PET-OMat-S+D3(BJ) (machine-learned potential) run on Ga3Se2S (space group P3m1) (remark: without LO-TO splitting) finished: highest Γ-point phonon frequency = 332 1/cm
MACE-MPA-0 (machine-learned potential) run on IrPtCuAl6 (space group P4mm) (remark: without LO-TO splitting) finished: highest Γ-point phonon frequency = 341 1/cm
BEEF-vdW run on CsSnH (space group P21/m) (remark: without LO-TO splitting) finished: highest Γ-point phonon frequency = 1427 1/cm
MACE-MPA-0 (machine-learned potential) run on Ta2Mn2Cr3Ru (space group Pmmm) (remark: without LO-TO splitting) finished: highest Γ-point phonon frequency = 252 1/cm
r2SCAN+D3(BJ) run on C8H4N2Se2 (space group P21/c) (remark: without LO-TO splitting) finished: highest Γ-point phonon frequency = 3215 1/cm
HSE06+D3 run on tin(IV) fluoride (space group C2/c), 3 GPa (remark: without LO-TO splitting) finished: highest Γ-point phonon frequency = 565 1/cm
SevenNet-0 (machine-learned potential) run on Y2Cu2Ga (space group Cmmm) (remark: without LO-TO splitting) finished: highest Γ-point phonon frequency = 203 1/cm
PET-OMat-S (machine-learned potential) run on Cr3Pd4 (space group I4/mmm) (remark: without LO-TO splitting) finished: highest Γ-point phonon frequency = 265 1/cm